Crystal  Space group  Functional  Modulus of rigidity (Hill average) [GPa]  Isotropic Young's modulus in the Voigt–Reuss–Hill (VRH) scheme [GPa]
Mn3NiTe4  C2/m  MACE-MPA-0 (machine-learned potential)  19.63  50.55